Relaxed structures from a DFT study of Zn on Al's site at the 1/2⟨110⟩ 60° dislocation in Al (Fm-3m)

They can include metastable forms and reference structures, such as a clean host or a free molecule. Learned potentials proposed many of the starting structures, and made any amorphous part.

The defect in the dipole's cell (Al629Zn), relaxed in PBEsol with the first 429 atoms held:
630
Lattice="43.3893 0 -0.7098 1.2841 27.7781 0.7352 0 0 8.5178" pbc="T T T"
Al 25.912 0.876 -0.267
Al 20.826 1.059 -0.305
Al 22.583 3.271 -0.233
Al 24.313 5.518 -0.17
Al 21.109 7.94 -0.125
Al 22.811 10.21 -0.08
Al 24.48 12.485 -0.044
Al 26.127 14.764 -0.018
Al 29.335 19.42 0.063
Al 27.115 21.808 0.186
Al 3.698 10.674 0.251
Al 32.484 21.824 0.323
Al 28.861 24.051 0.342
Al 23.665 24.211 0.286
Al 25.457 26.413 0.371
Al 30.59 26.328 0.469
Al 34.118 24.101 0.629
Al 2.873 1.386 0.794
Al 4.491 3.717 0.83
Al 37.713 21.954 0.808
Al 39.265 24.295 0.781
Al 44.328 24.488 0.819
Al 41.233 19.77 0.943
Al 42.745 22.14 0.854
Al 8.019 1.49 0.991
Al 23.372 0.953 1.127
Al 18.273 1.177 1.109
Al 13.153 1.408 1.09
Al 9.747 3.768 1.118
Al 6.125 5.994 1.135
Al 36.403 19.545 1.119
Al 25.104 3.194 1.203
Al 20.053 3.373 1.179
Al 14.944 3.61 1.175
Al 21.814 5.596 1.242
Al 16.768 5.804 1.251
Al 11.492 6.012 1.274
Al 23.559 7.853 1.292
Al 18.676 8.045 1.302
Al 13.914 8.303 1.338
Al 9.278 8.399 1.398
Al 20.391 10.314 1.353
Al 15.6 10.571 1.396
Al 22.07 12.585 1.393
Al 17.28 12.84 1.433
Al 23.725 14.857 1.426
Al 31.666 19.453 1.421
Al 10.841 10.766 1.463
Al 12.485 13.056 1.479
Al 18.94 15.113 1.468
Al 14.131 15.335 1.505
Al 9.285 15.421 1.545
Al 25.39 17.122 1.455
Al 20.624 17.385 1.509
Al 15.8 17.611 1.541
Al 27.021 19.411 1.516
Al 2.543 26.828 1.519
Al 4.59 8.361 1.597
Al 6.091 10.733 1.584
Al 7.673 13.087 1.55
Al 4.438 15.35 1.617
Al 1.169 17.57 1.647
Al 6.042 17.709 1.586
Al 10.927 17.733 1.557
Al 22.338 19.655 1.564
Al 2.744 19.945 1.594
Al 17.502 19.881 1.586
Al 12.593 20.028 1.586
Al 7.667 20.05 1.58
Al 29.827 21.796 1.633
Al 24.432 21.901 1.617
Al 19.306 22.127 1.638
Al 4.342 22.299 1.57
Al 14.298 22.302 1.631
Al 9.317 22.37 1.6
Al 5.97 24.639 1.578
Al 7.621 26.969 1.622
Al 2.851 12.971 1.67
Al 26.252 24.1 1.717
Al 21.102 24.333 1.704
Al 16.026 24.549 1.694
Al 10.992 24.67 1.651
Al 12.698 26.944 1.728
Al 28.019 26.343 1.823
Al 22.895 26.523 1.777
Al 17.784 26.762 1.766
Al 31.489 24.067 1.857
Al 35.144 21.873 2.079
Al 36.709 24.197 2.152
Al 41.802 24.394 2.223
Al 5.437 1.463 2.298
Al 43.678 19.864 2.326
Al 40.24 22.048 2.268
Al 7.12 3.751 2.441
Al 42.132 17.473 2.403
Al 38.805 19.665 2.425
Al 20.826 1.059 2.534
Al 15.714 1.298 2.523
Al 10.59 1.477 2.476
Al 25.912 0.876 2.572
Al 22.583 3.271 2.606
Al 17.508 3.488 2.596
Al 12.357 3.721 2.583
Al 24.312 5.518 2.669
Al 19.304 5.694 2.663
Al 14.176 5.92 2.684
Al 8.78 6.023 2.666
Al 21.109 7.94 2.714
Al 16.274 8.166 2.736
Al 34.022 19.457 2.706
Al 11.592 8.408 2.785
Al 22.811 10.21 2.76
Al 17.988 10.436 2.791
Al 13.221 10.698 2.846
Al 24.48 12.485 2.796
Al 19.672 12.708 2.832
Al 26.127 14.764 2.822
Al 27.771 17.053 2.838
Al 6.946 8.365 2.88
Al 8.466 10.761 2.934
Al 14.886 12.964 2.875
Al 10.078 13.096 2.929
Al 21.332 14.981 2.868
Al 16.541 15.235 2.907
Al 11.711 15.399 2.942
Al 23.012 17.25 2.905
Al 18.22 17.507 2.947
Al 29.335 19.42 2.902
Al 5.264 13.044 3.023
Al 6.861 15.402 2.995
Al 3.602 17.651 3.031
Al 8.484 17.739 2.988
Al 13.367 17.689 2.969
Al 24.698 19.518 2.963
Al 19.935 19.776 2.998
Al 5.204 20.01 3.003
Al 15.051 19.967 3.008
Al 10.131 20.057 3.002
Al 27.115 21.808 3.026
Al 1.852 22.226 2.984
Al 6.83 22.35 3.002
Al 11.806 22.353 3.037
Al 3.457 24.572 2.968
Al 8.481 24.676 3.034
Al 5.082 26.911 2.983
Al 3.698 10.674 3.091
Al 2.017 15.271 3.087
Al 21.842 22.017 3.05
Al 16.796 22.224 3.058
Al 23.665 24.211 3.125
Al 18.557 24.448 3.121
Al 13.506 24.626 3.097
Al 10.161 26.978 3.105
Al 32.484 21.824 3.162
Al 28.861 24.051 3.181
Al 25.457 26.413 3.21
Al 20.337 26.644 3.191
Al 15.237 26.868 3.173
Al 30.59 26.328 3.308
Al 34.118 24.101 3.468
Al 2.873 1.386 3.633
Al 37.713 21.954 3.647
Al 39.265 24.295 3.62
Al 4.491 3.717 3.669
Al 42.745 22.14 3.694
Al 44.328 24.488 3.658
Al 8.019 1.49 3.83
Al 41.233 19.77 3.782
Al 18.273 1.177 3.948
Al 13.153 1.408 3.929
Al 23.372 0.953 3.966
Al 25.104 3.194 4.042
Al 20.053 3.373 4.018
Al 14.944 3.61 4.014
Al 9.747 3.768 3.958
Al 6.125 5.994 3.974
Al 36.403 19.545 3.958
Al 21.814 5.596 4.082
Al 16.768 5.804 4.09
Al 11.492 6.012 4.114
Al 23.559 7.853 4.131
Al 18.676 8.045 4.142
Al 13.914 8.303 4.177
Al 9.278 8.399 4.238
Al 20.391 10.314 4.192
Al 15.6 10.571 4.235
Al 22.07 12.585 4.233
Al 10.841 10.766 4.302
Al 17.28 12.84 4.272
Al 12.485 13.056 4.318
Al 23.725 14.857 4.265
Al 18.94 15.113 4.308
Al 14.131 15.335 4.344
Al 25.39 17.122 4.294
Al 20.624 17.385 4.349
Al 31.666 19.453 4.26
Al 4.59 8.361 4.436
Al 6.091 10.733 4.423
Al 7.673 13.087 4.389
Al 9.285 15.421 4.384
Al 15.8 17.611 4.38
Al 6.042 17.709 4.425
Al 10.927 17.733 4.397
Al 27.021 19.411 4.355
Al 22.338 19.655 4.403
Al 2.744 19.945 4.433
Al 17.502 19.881 4.426
Al 12.593 20.028 4.425
Al 7.667 20.05 4.419
Al 4.342 22.299 4.409
Al 9.317 22.37 4.44
Al 5.97 24.639 4.417
Al 2.543 26.828 4.358
Al 2.851 12.971 4.509
Al 4.438 15.35 4.456
Al 1.169 17.57 4.487
Al 29.827 21.796 4.472
Al 24.432 21.901 4.456
Al 19.306 22.127 4.477
Al 14.298 22.302 4.47
Al 21.102 24.333 4.543
Al 16.026 24.549 4.533
Al 10.992 24.67 4.49
Al 7.621 26.969 4.461
Al 26.252 24.1 4.556
Al 22.895 26.523 4.617
Al 17.784 26.762 4.605
Al 12.698 26.944 4.567
Al 31.489 24.067 4.696
Al 28.019 26.343 4.662
Al 35.144 21.873 4.918
Al 36.709 24.197 4.991
Al 5.437 1.463 5.137
Al 40.24 22.048 5.107
Al 41.802 24.394 5.062
Al 42.132 17.473 5.243
Al 43.678 19.864 5.165
Al 10.59 1.477 5.316
Al 7.12 3.751 5.281
Al 38.805 19.665 5.265
Al 25.912 0.876 5.411
Al 20.826 1.059 5.374
Al 15.714 1.298 5.362
Al 22.583 3.271 5.445
Al 17.508 3.488 5.436
Al 12.357 3.721 5.422
Al 24.312 5.518 5.508
Al 19.304 5.694 5.502
Al 14.176 5.92 5.523
Al 8.78 6.023 5.506
Al 34.022 19.457 5.545
Al 21.109 7.94 5.553
Al 16.274 8.166 5.576
Al 11.592 8.408 5.624
Al 22.811 10.21 5.599
Al 17.988 10.436 5.63
Al 24.48 12.485 5.635
Al 6.946 8.365 5.72
Al 13.221 10.698 5.685
Al 19.672 12.708 5.671
Al 14.886 12.964 5.714
Al 26.127 14.764 5.661
Al 21.332 14.981 5.707
Al 16.541 15.235 5.746
Al 27.771 17.053 5.677
Al 23.012 17.25 5.744
Al 29.335 19.42 5.742
Al 8.466 10.761 5.773
Al 10.078 13.096 5.768
Al 6.861 15.402 5.835
Al 11.711 15.399 5.781
Al 18.22 17.507 5.787
Al 8.484 17.739 5.827
Al 13.367 17.689 5.809
Al 24.698 19.518 5.802
Al 19.935 19.776 5.837
Al 5.204 20.01 5.842
Al 15.051 19.967 5.847
Al 10.131 20.057 5.841
Al 1.852 22.226 5.823
Al 6.83 22.35 5.841
Al 3.457 24.572 5.807
Al 5.082 26.911 5.823
Al 3.698 10.674 5.93
Al 5.264 13.044 5.863
Al 2.017 15.271 5.926
Al 3.602 17.651 5.871
Al 27.115 21.808 5.865
Al 21.842 22.017 5.889
Al 16.796 22.224 5.897
Al 11.806 22.353 5.877
Al 13.506 24.626 5.936
Al 8.481 24.676 5.873
Al 10.161 26.978 5.945
Al 32.484 21.824 6.002
Al 28.861 24.051 6.02
Al 23.665 24.211 5.965
Al 18.557 24.448 5.96
Al 25.457 26.413 6.049
Al 20.337 26.644 6.031
Al 15.237 26.868 6.012
Al 30.59 26.328 6.147
Al 34.118 24.101 6.307
Al 2.873 1.386 6.472
Al 4.491 3.717 6.508
Al 37.713 21.954 6.486
Al 42.745 22.14 6.533
Al 39.265 24.295 6.459
Al 44.328 24.488 6.497
Al 41.233 19.77 6.622
Al 8.019 1.49 6.669
Al 23.372 0.953 6.806
Al 18.273 1.177 6.787
Al 13.153 1.408 6.769
Al 9.747 3.768 6.797
Al 6.125 5.994 6.814
Al 36.403 19.545 6.797
Al 25.104 3.194 6.882
Al 20.053 3.373 6.858
Al 14.944 3.61 6.853
Al 21.814 5.596 6.921
Al 16.768 5.804 6.929
Al 11.493 6.012 6.953
Al 23.559 7.853 6.971
Al 18.676 8.045 6.981
Al 13.914 8.303 7.016
Al 20.391 10.314 7.032
Al 9.278 8.399 7.077
Al 15.6 10.571 7.074
Al 10.841 10.766 7.142
Al 22.07 12.585 7.072
Al 17.28 12.84 7.112
Al 23.725 14.857 7.105
Al 18.94 15.113 7.147
Al 25.39 17.122 7.134
Al 31.666 19.453 7.1
Al 7.673 13.087 7.228
Al 12.485 13.056 7.157
Al 14.131 15.335 7.183
Al 9.285 15.421 7.223
Al 20.624 17.385 7.188
Al 15.8 17.611 7.219
Al 10.927 17.733 7.236
Al 27.021 19.411 7.194
Al 22.338 19.655 7.243
Al 4.342 22.299 7.248
Al 2.543 26.828 7.197
Al 4.59 8.361 7.275
Al 6.091 10.733 7.262
Al 2.851 12.971 7.348
Al 4.438 15.35 7.295
Al 1.169 17.57 7.326
Al 6.042 17.709 7.265
Al 2.744 19.945 7.273
Al 17.502 19.881 7.265
Al 12.593 20.028 7.264
Al 7.667 20.05 7.258
Al 29.827 21.796 7.312
Al 24.432 21.901 7.295
Al 19.306 22.127 7.316
Al 14.298 22.302 7.31
Al 9.317 22.37 7.279
Al 5.97 24.639 7.256
Al 10.992 24.67 7.33
Al 7.621 26.969 7.301
Al 26.252 24.1 7.396
Al 21.102 24.333 7.382
Al 16.026 24.549 7.372
Al 17.784 26.762 7.445
Al 12.698 26.944 7.406
Al 31.489 24.067 7.536
Al 28.019 26.343 7.502
Al 22.895 26.523 7.456
Al 35.144 21.873 7.758
Al 36.709 24.197 7.831
Al 40.24 22.048 7.947
Al 41.802 24.394 7.901
Al 5.437 1.463 7.977
Al 43.678 19.864 8.005
Al 7.12 3.751 8.12
Al 42.132 17.473 8.082
Al 38.805 19.665 8.104
Al 15.714 1.298 8.202
Al 10.59 1.477 8.155
Al 17.508 3.488 8.275
Al 12.357 3.721 8.262
Al 19.304 5.694 8.341
Al 8.78 6.023 8.345
Al 14.176 5.92 8.362
Al 16.274 8.166 8.415
Al 34.022 19.457 8.385
Al 11.592 8.408 8.464
Al 17.988 10.436 8.47
Al 13.221 10.698 8.524
Al 19.672 12.708 8.511
Al 21.332 14.981 8.546
Al 27.771 17.053 8.516
Al 6.946 8.365 8.559
Al 8.466 10.761 8.613
Al 14.886 12.964 8.553
Al 10.078 13.096 8.607
Al 16.541 15.235 8.586
Al 11.711 15.399 8.621
Al 23.012 17.25 8.583
Al 18.22 17.507 8.626
Al 13.367 17.689 8.648
Al 24.698 19.518 8.641
Al 3.457 24.572 8.647
Al 5.264 13.044 8.702
Al 6.861 15.402 8.674
Al 3.602 17.651 8.71
Al 8.484 17.739 8.667
Al 19.935 19.776 8.677
Al 5.204 20.01 8.681
Al 15.051 19.967 8.687
Al 10.131 20.057 8.68
Al 21.842 22.017 8.728
Al 1.852 22.226 8.663
Al 16.796 22.224 8.737
Al 6.83 22.35 8.681
Al 11.806 22.353 8.716
Al 8.481 24.676 8.713
Al 5.082 26.911 8.662
Al 2.017 15.271 8.766
Al 18.557 24.448 8.8
Al 13.506 24.626 8.776
Al 10.161 26.978 8.784
Al 20.337 26.644 8.87
Al 15.237 26.868 8.852
Al 42.283 10.452 -0.292
Al 39.008 12.644 -0.262
Al 30.99 0.85 -0.162
Al 27.618 3.149 -0.19
Al 40.765 8.047 -0.194
Al 37.442 10.246 -0.186
Al 34.174 12.464 -0.158
Al 36.067 0.99 -0.058
Al 32.642 3.181 -0.117
Al 37.671 3.332 -0.069
Al 29.294 5.449 -0.139
Al 34.269 5.521 -0.108
Al 39.254 5.678 -0.105
Al 26.019 7.792 -0.125
Al 30.946 7.769 -0.12
Al 35.867 7.872 -0.141
Al 27.685 10.086 -0.096
Al 32.57 10.109 -0.126
Al 29.326 12.397 -0.083
Al 30.94 14.732 -0.087
Al 41.154 1.188 -0.003
Al 42.734 3.523 -0.031
Al 2.209 8.272 0.344
Al 0.897 5.864 0.651
Al 35.737 26.432 0.667
Al 40.845 26.631 0.754
Al 42.991 15.171 1.014
Al 39.718 17.365 1.043
Al 41.42 12.756 1.095
Al 38.17 14.947 1.142
Al 28.449 0.841 1.194
Al 43.194 8.152 1.165
Al 39.868 10.342 1.187
Al 36.592 12.544 1.214
Al 34.914 17.143 1.211
Al 33.529 0.908 1.317
Al 30.131 3.144 1.266
Al 35.155 3.248 1.332
Al 26.805 5.467 1.263
Al 31.782 5.47 1.298
Al 36.759 5.595 1.318
Al 41.759 5.769 1.321
Al 28.482 7.763 1.299
Al 33.409 7.81 1.299
Al 38.32 7.953 1.262
Al 25.244 10.131 1.331
Al 30.128 10.08 1.313
Al 35.008 10.164 1.268
Al 31.751 12.416 1.306
Al 33.349 14.772 1.278
Al 38.609 1.088 1.392
Al 40.197 3.424 1.367
Al 26.901 12.421 1.359
Al 28.534 14.723 1.373
Al 30.146 17.057 1.368
Al 1.298 10.569 1.762
Al 33.173 26.355 2.001
Al 1.901 3.62 2.147
Al 38.295 26.53 2.141
Al 0.315 1.288 2.159
Al 3.464 5.945 2.216
Al 43.39 26.732 2.198
Al 43.83 12.869 2.449
Al 42.283 10.452 2.547
Al 40.58 15.061 2.495
Al 37.314 17.247 2.538
Al 27.619 3.149 2.649
Al 40.766 8.047 2.648
Al 39.008 12.644 2.577
Al 35.76 14.846 2.631
Al 30.99 0.85 2.677
Al 32.642 3.181 2.722
Al 29.294 5.449 2.7
Al 34.269 5.521 2.73
Al 39.254 5.678 2.738
Al 26.019 7.792 2.714
Al 30.947 7.77 2.722
Al 35.867 7.873 2.713
Al 27.685 10.086 2.743
Al 32.57 10.108 2.717
Al 37.441 10.246 2.652
Al 34.174 12.465 2.685
Al 32.522 17.084 2.717
Al 36.067 0.991 2.782
Al 41.154 1.188 2.836
Al 37.67 3.333 2.773
Al 42.734 3.523 2.809
Al 29.327 12.397 2.756
Al 30.94 14.732 2.751
Al 2.208 8.272 3.183
Al 0.896 5.864 3.49
Al 35.737 26.432 3.506
Al 40.844 26.631 3.593
Al 41.42 12.756 3.935
Al 42.991 15.171 3.853
Al 39.718 17.365 3.882
Al 28.45 0.842 4.034
Al 43.195 8.152 4.004
Al 39.867 10.343 4.026
Al 38.171 14.948 3.981
Al 30.131 3.144 4.105
Al 26.804 5.466 4.102
Al 31.783 5.47 4.139
Al 28.48 7.763 4.138
Al 33.418 7.809 4.144
Al 38.316 7.954 4.106
Al 35.012 10.159 4.113
Al 31.751 12.416 4.145
Al 36.593 12.545 4.054
Al 33.349 14.774 4.117
Al 34.914 17.144 4.05
Al 33.53 0.908 4.156
Al 38.609 1.087 4.231
Al 35.155 3.249 4.172
Al 40.196 3.424 4.206
Al 36.755 5.603 4.162
Al 41.759 5.77 4.161
Al 25.244 10.131 4.171
Al 30.128 10.079 4.152
Al 26.901 12.42 4.198
Al 28.535 14.723 4.212
Al 30.146 17.058 4.207
Al 1.299 10.569 4.602
Al 33.173 26.356 4.84
Al 0.314 1.288 4.998
Al 1.9 3.62 4.986
Al 38.295 26.529 4.98
Al 43.39 26.732 5.037
Al 3.464 5.945 5.055
Al 43.83 12.869 5.288
Al 40.579 15.06 5.334
Al 42.284 10.453 5.387
Al 39.008 12.643 5.416
Al 37.314 17.248 5.378
Al 30.991 0.851 5.517
Al 27.618 3.149 5.488
Al 29.293 5.448 5.539
Zn 35.869 7.87 5.543
Al 40.766 8.048 5.486
Al 37.438 10.24 5.492
Al 34.175 12.465 5.523
Al 35.761 14.848 5.471
Al 36.067 0.99 5.62
Al 32.643 3.183 5.562
Al 37.669 3.332 5.61
Al 42.732 3.523 5.648
Al 34.275 5.528 5.57
Al 39.255 5.677 5.575
Al 26.018 7.792 5.554
Al 30.946 7.769 5.56
Al 27.685 10.086 5.583
Al 32.568 10.11 5.554
Al 29.327 12.397 5.595
Al 30.94 14.732 5.591
Al 32.521 17.085 5.557
Al 41.154 1.188 5.676
Al 2.209 8.272 6.022
Al 0.896 5.864 6.329
Al 35.737 26.431 6.345
Al 40.845 26.631 6.432
Al 42.991 15.171 6.693
Al 39.717 17.364 6.722
Al 43.195 8.152 6.843
Al 41.42 12.755 6.774
Al 38.17 14.947 6.82
Al 28.45 0.841 6.873
Al 30.131 3.144 6.944
Al 26.805 5.466 6.941
Al 38.311 7.953 6.935
Al 35.013 10.155 6.94
Al 39.866 10.342 6.864
Al 36.593 12.544 6.891
Al 34.914 17.144 6.89
Al 33.529 0.907 6.995
Al 35.154 3.248 7.01
Al 40.196 3.424 7.045
Al 31.782 5.469 6.976
Al 36.756 5.599 6.991
Al 41.759 5.77 6.999
Al 28.481 7.763 6.977
Al 33.415 7.809 6.972
Al 25.244 10.131 7.01
Al 30.128 10.079 6.991
Al 26.901 12.42 7.037
Al 31.751 12.417 6.983
Al 33.349 14.774 6.957
Al 30.146 17.058 7.046
Al 38.609 1.087 7.071
Al 28.535 14.723 7.051
Al 1.299 10.569 7.441
Al 33.172 26.356 7.68
Al 0.314 1.288 7.837
Al 1.9 3.62 7.825
Al 38.295 26.529 7.82
Al 3.465 5.944 7.894
Al 43.39 26.731 7.877
Al 43.83 12.869 8.128
Al 40.58 15.06 8.173
Al 37.314 17.247 8.217
Al 35.761 14.846 8.309
Al 32.522 17.085 8.396

The defect in the perfect supercell (Al242Zn), relaxed in PBEsol with the first 39 atoms held:
243
Lattice="22.1298 0 1.4196 12.2943 20.8642 1.4196 0 0 8.5178" pbc="T T T"
Al 7.377 6.955 1.42
Al 9.016 9.273 1.42
Al 8.196 4.637 2.839
Al 9.836 6.955 2.839
Al 6.557 9.273 2.839
Al 11.475 9.273 2.839
Al 18.032 11.591 2.839
Al 22.949 11.591 2.839
Al 19.671 13.91 2.839
Al 21.31 16.228 2.839
Al 7.377 6.955 4.259
Al 9.016 9.273 4.259
Al 20.491 11.591 4.259
Al 25.408 11.591 4.259
Al 22.13 13.91 4.259
Al 8.196 4.637 5.679
Al 9.836 6.955 5.679
Al 6.557 9.273 5.679
Al 11.475 9.273 5.679
Al 18.032 11.591 5.679
Al 22.949 11.591 5.679
Al 19.671 13.91 5.679
Al 21.31 16.228 5.679
Al 7.377 6.955 7.098
Al 9.016 9.273 7.098
Al 20.491 11.591 7.098
Al 25.408 11.591 7.098
Al 22.13 13.91 7.098
Al 8.196 4.637 8.518
Al 9.836 6.955 8.518
Al 6.557 9.273 8.518
Al 11.475 9.273 8.518
Al 18.032 11.591 8.518
Al 22.949 11.591 8.518
Al 19.671 13.91 8.518
Al 21.31 16.228 8.518
Al 20.491 11.591 9.937
Al 25.408 11.591 9.937
Al 22.13 13.91 9.937
Al 2.457 0.001 1.418
Al 7.376 0 1.42
Al 12.294 -0.001 1.419
Al 17.222 -0.002 1.414
Al 4.098 2.318 1.42
Al 9.015 2.318 1.42
Al 13.933 2.316 1.419
Al 18.855 2.308 1.415
Al 5.737 4.636 1.42
Al 10.655 4.635 1.419
Al 15.573 4.636 1.42
Al 12.295 6.954 1.419
Al 17.212 6.954 1.42
Al 13.933 9.273 1.42
Al 10.655 11.591 1.42
Al 15.574 11.592 1.42
Al 12.294 13.91 1.42
Al 13.934 16.229 1.42
Al 4.916 0.001 2.839
Al 9.836 0 2.84
Al 14.756 -0.001 2.838
Al 19.671 0 2.831
Al 1.638 2.318 2.84
Al 6.557 2.318 2.839
Al 11.474 2.317 2.839
Al 16.393 2.317 2.838
Al 21.31 2.317 2.841
Al 3.277 4.636 2.84
Al 13.114 4.635 2.839
Al 18.032 4.633 2.838
Al 22.949 4.635 2.84
Al 4.917 6.955 2.839
Al 14.753 6.954 2.84
Al 19.671 6.954 2.839
Al 24.588 6.954 2.84
Al 16.393 9.272 2.84
Al 21.312 9.271 2.84
Al 26.227 9.273 2.839
Al 8.195 11.592 2.84
Al 13.114 11.592 2.84
Al 27.866 11.592 2.839
Al 9.835 13.91 2.839
Al 14.753 13.91 2.839
Al 24.59 13.909 2.839
Al 29.506 13.911 2.839
Al 11.475 16.231 2.838
Al 16.392 16.229 2.839
Al 26.229 16.229 2.839
Al 31.146 16.23 2.838
Al 13.114 18.547 2.839
Al 18.032 18.547 2.839
Al 22.948 18.546 2.839
Al 27.869 18.547 2.838
Al 32.781 18.556 2.834
Al 2.456 0.001 4.261
Al 7.376 0.001 4.259
Al 12.296 -0.001 4.259
Al 17.215 0 4.259
Al 22.127 0 4.259
Al 4.097 2.319 4.26
Al 9.016 2.318 4.259
Al 13.934 2.318 4.259
Al 18.851 2.315 4.259
Al 5.737 4.636 4.259
Al 10.654 4.637 4.26
Al 15.572 4.635 4.259
Al 20.49 4.635 4.259
Al 12.294 6.955 4.26
Al 17.212 6.953 4.259
Al 22.13 6.953 4.259
Al 13.934 9.273 4.259
Al 18.851 9.273 4.259
Al 23.771 9.273 4.259
Al 10.656 11.591 4.259
Al 15.573 11.591 4.259
Al 12.294 13.911 4.259
Al 17.212 13.909 4.258
Al 27.048 13.91 4.259
Al 13.934 16.229 4.259
Al 18.852 16.228 4.258
Al 23.769 16.228 4.259
Al 28.687 16.23 4.258
Al 15.572 18.546 4.259
Al 20.49 18.546 4.259
Al 25.409 18.546 4.258
Al 30.326 18.546 4.259
Al 4.917 0.002 5.679
Al 9.836 0 5.678
Al 14.755 -0.001 5.68
Al 19.671 0 5.687
Al 1.637 2.317 5.68
Al 6.558 2.319 5.679
Al 11.475 2.317 5.679
Al 16.393 2.317 5.679
Al 21.311 2.318 5.678
Al 3.277 4.635 5.679
Al 13.114 4.635 5.679
Al 18.031 4.633 5.68
Al 22.949 4.634 5.679
Al 4.917 6.955 5.679
Al 14.753 6.954 5.679
Al 19.671 6.953 5.679
Al 24.588 6.954 5.679
Al 16.393 9.272 5.678
Al 21.311 9.271 5.678
Al 26.227 9.273 5.679
Al 8.195 11.592 5.678
Al 13.114 11.592 5.678
Al 27.865 11.591 5.679
Al 9.835 13.91 5.679
Al 14.754 13.91 5.678
Al 24.589 13.909 5.678
Al 29.506 13.911 5.678
Al 11.475 16.231 5.68
Al 16.392 16.229 5.679
Al 26.229 16.229 5.678
Al 31.146 16.229 5.678
Al 13.113 18.547 5.68
Al 18.032 18.548 5.679
Al 22.949 18.546 5.679
Al 27.868 18.546 5.678
Al 32.785 18.549 5.678
Al 2.457 0.002 7.098
Al 7.377 0 7.098
Al 12.295 -0.001 7.098
Al 17.221 -0.001 7.104
Al 22.119 0.001 7.104
Al 4.099 2.318 7.098
Al 9.016 2.319 7.098
Al 13.934 2.316 7.098
Al 18.855 2.308 7.103
Al 5.738 4.637 7.099
Al 10.655 4.635 7.099
Al 15.573 4.636 7.098
Al 20.49 4.633 7.099
Al 12.295 6.954 7.099
Al 17.212 6.954 7.098
Al 22.13 6.953 7.098
Al 13.933 9.272 7.098
Al 18.852 9.273 7.098
Al 23.77 9.272 7.099
Al 10.655 11.591 7.098
Al 15.573 11.591 7.098
Al 12.294 13.91 7.098
Al 17.212 13.91 7.099
Al 27.048 13.91 7.098
Al 13.934 16.228 7.098
Al 18.851 16.23 7.099
Al 23.769 16.228 7.098
Al 28.687 16.229 7.098
Al 15.573 18.548 7.099
Al 20.491 18.546 7.098
Al 25.409 18.546 7.098
Al 30.326 18.547 7.097
Al 4.917 0.001 8.518
Al 9.835 0 8.518
Zn 19.671 0 8.518
Al 1.637 2.316 8.518
Al 6.558 2.319 8.518
Al 11.475 2.317 8.518
Al 16.391 2.317 8.518
Al 21.304 2.307 8.518
Al 3.278 4.635 8.518
Al 13.115 4.635 8.518
Al 18.033 4.634 8.518
Al 22.947 4.632 8.518
Al 4.917 6.955 8.518
Al 14.753 6.954 8.518
Al 19.672 6.955 8.518
Al 24.588 6.953 8.518
Al 16.393 9.273 8.518
Al 21.311 9.272 8.518
Al 26.228 9.273 8.518
Al 8.195 11.592 8.518
Al 13.114 11.592 8.518
Al 27.866 11.592 8.518
Al 9.835 13.909 8.518
Al 14.753 13.91 8.518
Al 24.59 13.909 8.518
Al 29.506 13.911 8.517
Al 11.474 16.23 8.518
Al 16.391 16.23 8.518
Al 26.229 16.229 8.517
Al 31.146 16.23 8.518
Al 13.115 18.547 8.518
Al 18.031 18.548 8.518
Al 22.949 18.546 8.518
Al 27.869 18.548 8.518
Al 32.781 18.556 8.522
Al 22.12 0.001 9.932
Al 20.49 4.633 9.937
Al 22.13 6.953 9.938
Al 18.852 9.273 9.938
Al 23.77 9.272 9.938
Al 17.212 13.91 9.937
Al 27.048 13.911 9.937
Al 18.851 16.23 9.937
Al 23.769 16.228 9.937
Al 28.689 16.232 9.937
Al 15.573 18.548 9.937
Al 20.491 18.546 9.937
Al 25.407 18.546 9.937
Al 30.332 18.557 9.937
Al 27.05 20.862 9.937
